Calculated properties

Q: What does r2SCAN meta-GGA give for monoclinic CsAgCdS2 [P2/c]?
A: The mean bond length between the Cs site and its 6 nearest neighbours is 3.745 Å.